Simulation summary

Crystal & Space group & Functional & Remark & Result \\
\hline
Tb-Co-Ga compound TbCoGa & Pnma & DFT-r2SCAN & 4f moments left out & d(log moment)/d(log volume) 4.36; inverse volume compressibility 80.2 GPa \\
Cu-Zn compound Cu₃Zn & Pmmn & DFT-r2SCAN & - & L* (CIELAB colour) 91; a* 1; colour coordinate b* 13; C* 13 \\
Lu2ReB6 & Pbam & DFT-r2SCAN & - & principal component of the electric field gradient at the rhenium site 10.3 ×10²¹ V/m²; η_Q(Re) 0.04; size of the Re NMR quadrupolar coupling C_Q 484 MHz; highest zero-field quadrupole resonance frequency of the Re nuclei 145 MHz \\
yttrium silver carbide (Y₂AgC) & R-3m & DFT-r2SCAN & - & average QTAIM atomic volume of Y 15.9 Å³; average QTAIM atomic volume of Ag 32.4 Å³; average QTAIM atomic volume of C 20.6 Å³ \\